DFT results

Ag₂Mn (C2/m) (under biaxial strain of +1.5% in the (010) plane) was studied in BLYP, where its D(E) averaged from about 0.2 eV below to about 0.2 eV above E_F equals 0.625 states/eV per atom and its maximum atom-resolved spin moment equals 3.877 μB. OsNb₃Zr (R3m) was studied in r2SCAN, where its D(E) averaged from about 0.2 eV below to about 0.2 eV above E_F equals 0.887 states/eV per atom. CrV2MoN4 (P-3m1) was studied in TPSS, where its D(E) averaged from about 0.2 eV below to about 0.2 eV above E_F equals 0.369 states/eV per atom. ε-Co₃N (under biaxial strain of -0.5% in the (112̄0) plane) was studied in vdW-DF2, where its D(E) averaged from about 0.2 eV below to about 0.2 eV above E_F equals 1.301 states/eV per atom, its spin polarization near the Fermi level equals -35.24 % and its maximum atom-resolved spin moment equals 0.696 μB. Within HSE12s, Co₃NiGe₃Si (R3) (under biaxial strain of -2.4% in the (101̄0) plane) is found to have a D(E) averaged from about 0.2 eV below to about 0.2 eV above E_F of 0.257 states/eV per atom, a strain energy E_s of 15.40 meV per atom and an average of the two in-plane principal stresses (tension taken as positive) of -9.304 GPa. Within PBEsol, δ-SnAu (uniaxially strained by +0.75% along [0001]) is found to have a D(E) averaged from about 0.2 eV below to about 0.2 eV above E_F of 0.330 states/eV per atom, an average Fermi velocity of 11.53 10⁵ m/s, a strain energy E_s of 0.577 meV per atom and a uniaxial stress σ (positive in tension) of 1.007 GPa. Within MS1, SnNi₂Sb (P6̄m2) (under biaxial strain of +0.75% in the (112̄0) plane) is found to have a D(E) averaged from about 0.2 eV below to about 0.2 eV above E_F of 0.473 states/eV per atom, an average Fermi velocity of 6.837 10⁵ m/s, a strain energy E_s of 1.133 meV per atom and an average of the two in-plane principal stresses (tension taken as positive) of 1.413 GPa. Within r2SCAN, Ag₈TaZr (Cmmm) is found to have a D(E) averaged from about 0.2 eV below to about 0.2 eV above E_F of 0.607 states/eV per atom. AgMoCl₆ (R3̄) (+2% uniaxial deformation along [11̄00], cell otherwise fixed) was studied in PBEsol, where its D(E) averaged from about 0.2 eV below to about 0.2 eV above E_F equals 0.575 states/eV per atom, its spin polarization near the Fermi level equals 97.37 %, its maximum atom-resolved spin moment equals 0.742 μB, its strain energy E_s equals 1.042 meV per atom and its uniaxial stress σ (positive in tension) equals 0.654 GPa. Within rSCAN, TaNbPb₂O₆ (P4/mmm) (at 4 gigapascals) is found to have a D(E) averaged from about 0.2 eV below to about 0.2 eV above E_F of 0.408 states/eV per atom. Mo3RuCN (Imm2) was studied in r2SCAN (remark: doubtful: the average over energy may be far from the value at the Fermi level itself, and can even change the other way), where its D(E) averaged from about 0.2 eV below to about 0.2 eV above E_F equals 0.641 states/eV per atom. Within HSE06, CoPt₇ (Fm3̄m) (in the Ru₇Co lattice) is found to have a D(E) averaged from about 0.2 eV below to about 0.2 eV above E_F of 0.465 states/eV per atom, a spin polarization near the Fermi level of -0.37 % and a maximum atom-resolved spin moment of 2.404 μB. Within MS-B86bl, PtRhFe (I4mm) (under +1.2% shear between [001] and [100]) (remark: not the ground state) is found to have a D(E) averaged from about 0.2 eV below to about 0.2 eV above E_F of 1.218 states/eV per atom, an average Fermi velocity of 3.429 10⁵ m/s, a spin polarization near the Fermi level of 14.50 %, a maximum atom-resolved spin moment of 3.064 μB, a strain energy E_s of 0.657 meV per atom and a shear stress of 1.363 GPa. Within LAK, Cu₃MoTe₄ (P4̄3m) (remark: doubtful: a missing or small moment may come from starting with too little spin, or none) is found to have a D(E) averaged from about 0.2 eV below to about 0.2 eV above E_F of 0.791 states/eV per atom. Mo₄TaNb₃ (P4/mmm) was studied in WC, where its D(E) averaged from about 0.2 eV below to about 0.2 eV above E_F equals 0.655 states/eV per atom. Within LDA, ZnNi₂Sc (P4/mmm) (in the TiNi₂Zn lattice) is found to have a D(E) averaged from about 0.2 eV below to about 0.2 eV above E_F of 0.475 states/eV per atom, an average Fermi velocity of 4.546 10⁵ m/s, an arithmetic mean of the Voigt and Reuss shear moduli of 57.44 GPa, a Young's modulus (Voigt–Reuss–Hill average) of 158.4 GPa, a C11 of 244.7 GPa and a C12 of 217.4 GPa.